Simulation summary

Formula  Space group  Case  Theory  Remark  Result
interstitial-type H defect near the interface of an orthorhombic Hf₀.₅Zr₀.₅O₂(100) layer on non-crystalline SiO₂  -  host a-SiO₂, depth from interface 2: 2.8 Å, bonded neighbors: 1 O at q = +1, 1 Si and 1 Zr at q = -1  HSE06  one site in one model; its depth differs with its charge; this method missed its lab check; includes rebonding  ΔQ = (Σ mi ΔR_i²)^½ between charge states +1 and -1 6.9 amu^½ Å
gas-phase dissociative electron attachment e⁻ + ZnEtPh → ZnEt + Ph⁻  -  -  ωB97M-V//ωB97X-D3(BJ)  not checked against measurements  Eth (thermochemical, 0 K) 2.38 eV
bare Co(0001) substrate  -  ordered monolayer of the sulfonic acid C4H10O3S (R-SO3H → RSO3* + ½ H2, R = butyl)  BEEF-vdW on rev-vdW-DF2 geometries  this kind of calculation missed its lab check  grafting density giving the lowest per-molecule energy (of 3.17, 3.81 and 4.76) 4.76 molecules/nm²
bare Cu(111) substrate  -  ordered monolayer of the thiol C6H5F9S (R-SH → RS* + ½ H2, R = 1H,1H,2H,2H-perfluorohexyl), molecular coverage 3.64 nm⁻², 2 per periodic cell  r2SCAN+rVV10 on rev-vdW-DF2 geometries  not checked against measurements  φ (uncoated substrate) 4.93 eV
hexagonal tantalum nitride TaN  P6̄m2  unsupported (112̄0) film with a thickness of 1.76 nm, made, number of atomic layers N = 12  r2SCAN  magnetic here, unlike the bulk, perhaps spuriously  max. site magnetic moment 0.45 μB; min. on-site moment μ_min (negative if antiparallel to μ_max) 0.00 μB; net magnetic moment per 24-atom cell (sum of atomic moments) 1.10 μB
In vacancy decorated with 3 H atoms near the amorphous HfO₂/amorphous In₃GaZn₂O₈ interface  -  within non-crystalline In₃GaZn₂O₈, 3.2 Å from interface no. 1  HSE06  one site in one model; includes a wider rearrangement of the stack; a broken-symmetry spin state; not checked against measurements  binding energy (positive if bound) relative to 3 separate atoms of interstitial H 6.3 Å into the amorphous In₃GaZn₂O₈, Fermi level at the VBM of amorphous In₃GaZn₂O₈ -2.06 eV
bare Ag(111) substrate  -  ordered monolayer of the thiol C10H5F17S (R-SH → RS* + ½ H2, R = 1H,1H,2H,2H-perfluorodecyl)  BEEF-vdW on rev-vdW-DF2 geometries  not checked against measurements; without the metal adatoms that real thiolates bind; a small difference, which magnifies errors  energy change per molecule added on taking the packing density from 2.32 to 2.78 per nm² (negative if energy is released) -1.0 eV; energy change per molecule added on taking the packing density from 2.78 to 3.47 per nm² (negative if energy is released) -1.7 eV
clean molybdenum (110) surface  -  reaction Ru(tmm)(CO)3 → C7H5O3Ru* + H* (by C-H scission; Ru(tmm)(CO)3 = tricarbonyl(trimethylenemethane)ruthenium), 1.12 nm² supercell  rev-vdW-DF2//r2SCAN+rVV10  r2SCAN+rVV10 missed its lab check on barriers  ETS relative to the separated reactants -4.61 eV
Mo(CO)6 adsorbed on hydroxylated monoclinic HfO2(-111), with 2.3 terminal OH and 2.3 bridging OH per nm²  -  coverage 0.76 per nm², intact  r2SCAN+rVV10  a bond of the surface opens  substrate deformation energy E_def,sub 2.12 eV; energy cost of distorting the adsorbate from its free geometry to its adsorbed geometry 1.98 eV; E_int between the deformed adsorbate and surface -5.30 eV; nonlocal vdW term of the adsorption energy -0.69 eV
dissociation of adsorbed CH₃C(C)NC into adsorbed CH₂C(C)NC and H on the Co/Si-terminated CoSi(100) surface  -  -  RPBE//rev-vdW-DF2  not checked against measurements  surface reaction energy ΔE, each adsorbate in its own cell 0.54 eV
gas-phase dissociation ZnEt2(OH2) → ZnEt(OH2) + C2H5  -  -  ωB97M-V//ωB97X-D3(BJ)  not checked against measurements  bond dissociation energy (BDE) at 0 K 2.92 eV
4H-SiC substrate with its polar faces covered by nitrided SiO₂  -  O atom (bonded to 2 Si at 1.64 to 1.67 Å with an angle of 122°; 4.5 Å from the defect's centre; 0.9 Å into the amorphous SiO2 from the interface at the Si face (0001) of 4H-SiC) at an O vacancy (charge 0; 3.0 Å into the amorphous SiO2 from the interface at the Si face (0001) of 4H-SiC) in a stack  PBEsol ΔSCF on HSE06 geometries  atoms' shifts narrowly missed their lab check; one small model of the interface  defect-induced shift in the O 1s binding energy of the same atom -0.03 eV; ΔEB^initial(O 1s) vs. the same atom without the defect -0.04 eV; core-hole screening contribution to the O 1s shift with respect to the same atom in the absence of the defect 0.01 eV